Computed values

formula, space group, system, method, remark, result
interstitial Cl in amorphous In-Ga-Zn-O with an In:Ga:Zn atomic ratio of 3:2:1, -, "site optimized at q = -1 to chloride, Cl bound to In neighbors at 2.47 Å, 2.57 Å and 2.82 Å, εF at the CBM, Cl chemical potential from ½Cl₂", r2SCAN, a learned potential made the glass; not checked against measurements; one site in one model, "defect formation energy, q = -1 -0.58 eV"
the aqueous oxidation of the Si-H bond of Si(NH2)3-H (a cluster model of hydrogen-rich nitride or polysilazane) by H2O2, -, "3 further explicit waters, etchant at 1 mol/L, multistep oxidation", DLPNO-CCSD(T)/CBS//B3LYP-D4 plus ωB97M-V/SMD solvation, this method missed its lab check, "ΔG(separated reactants → adduct Int4) at 25 °C -19.3 kJ mol⁻¹; Gibbs energy of the fifth transition state relative to the separated reactants (H-O forms, Si-H breaks, O-O breaks and H transfer, 25 °C) 19.6 kJ/mol; ΔGPC relative to isolated reactants (T = 25 °C) -468.1 kJ mol⁻¹"
"Ge-terminated Si(001)-(2×1), clean apart from the reaction site, with Ge as the top atomic layer", -, "reaction SiH2CH3* → SiH2* + CH3* (decomposition of an adsorbed fragment; the group's CH3 moves to a surface Ge atom that is two bonds from its site, and its Si atom bonds to a surface Ge atom that is two bonds from its site) at the two atoms of one dimer (Ge-SiH2CH3 and Ge-H), 2.36 nm² slab cell", transition-state theory on RPBE//r²SCAN+rVV10, "r2SCAN+rVV10 missed its lab check on barriers; a state with two lone dangling bonds may have a lower, spin-polarized form; a structure isn't fully relaxed", "log k (base 10, s⁻¹), 400 °C -2.1; log k (base 10, s⁻¹), 600 °C 1.1; log k (base 10, s⁻¹), 800 °C 3.1; log k (base 10, s⁻¹), 1000 °C 4.5"
gaseous Rh(NMe2)2, -, name: bis(dimethylamido)rhodium, ωB97M-V//ωB97X-D3(BJ), not checked against measurements; a ground state's spin is unsure; spin-contaminated, adiabatic IE 6.77 eV; electron affinity E(optimized neutral) − E(optimized anion) 1.06 eV; anion vertical detachment energy 1.14 eV
adsorbed SF₆ on a fluorinated α-Al₂O₃ (0001) surface carrying 15.3 bridging F atoms per nm², -, "not dissociated, surface concentration 0.73E14 cm-2", rev-vdW-DF2//r²SCAN+rVV10, not checked against measurements, E_ads (negative for stable adsorption) -0.16 eV
polar orthorhombic Hf₀.₅Zr₀.₅O₂ (space group 29) with cation-site Sc at 6.25% and compensating O vacancies on 1.56% of the O sublattice, -, "(111)-oriented film at -3% epitaxial strain, biaxial, one Hf₁₅Zr₁₅Sc₂O₆₃ special quasirandom structure, uniform switching through the t-phase", r²SCAN+rVV10, -, mean distance moved by the anions relative to the cations 0.564 Å; effective charge per anion over the polarization reversal path -1.97 e
atomic F on the Al/Rh-terminated RhAl(110) surface, -, "1.3 F atoms/nm², most stable site", BEEF-vdW on rescaled rev-vdW-DF2 geometries, "the same calculation in rev-vdW-DF2 missed its lab check on pure metals; has an imaginary mode, so a lower structure may lie near", "adsorption energy (F taken from gaseous HF minus ½ H2, negative if exothermic) -0.99 eV"
(110) face of molybdenum with a half monolayer of atomic oxygen adsorbed in threefold hollow positions (2×1 periodicity), -, "butanethiol adsorbed, lateral cell area: 1.12 nm²", r²SCAN+rVV10, -, "change in the cell's dipole moment on adsorption (positive if its positive end points outward) 0.66 e Å; ΔΦ -1.06 eV; zero-point energy correction to the adsorption energy 0.03 eV; ΔS_ads (harmonic, 250 °C, 1 bar) -185 J/(mol K)"
gas-phase reaction Mo(NEt2)6 → Mo(NEt2)5 + NEt2, -, -, a collision-limit estimate on PBE0-D3(BJ), "not checked against measurements; a species has a lower, rearranged form; at the collision or kT/h limit", upper bound on log10(k∞/s⁻¹) at 300 °C 13.1; upper bound on log10(k∞/s⁻¹) at 400 °C 13.1
IGZO, No. 10, "Si_{Ga}-N_{O}, Ga and Zn ordered in rows, charge 0, C1 symmetry, local vibrational mode: the 2nd highest of 4, mainly a stretch of O-Si", RPBE at r²SCAN's lattice, "its lab check passed, but had no case like this", mode frequency (harmonic) 821 cm^-1
"on Ir(111), the step Ir(cyclo-C(CHCH₃)CHCHCHCH)(a) → Ir(a) + cyclo-C(CHCH₃)CHCHCHCH(a)", -, -, r²SCAN+rVV10//rev-vdW-DF2, this method puts whole depositions too far uphill, "surface reaction energy ΔE, each adsorbate in its own cell -0.05 eV"
a-HfO₂ (6.7 OH/nm²), -, "reaction [C2F3O2]* + Hf(NMe2)4 → NMe2* + [C2F3O2]Hf(NMe2)3* (Hf(NMe2)4 = tetrakis(dimethylamido)hafnium) at a full inhibitor layer of CF3COOH (bound by CF3COOH + OH* → C2O2F3* + H2O; 4.2 per nm²), less one molecule per cell,, lateral cell area: 1.19 nm²", rev-vdW-DF2//r²SCAN+rVV10, not checked against measurements; in the adsorbed product the ligand only bridges to the surface; one patch of a glass that a learned potential made, "reaction energy to the adsorbed products, relative to the separated reactants -0.35 eV"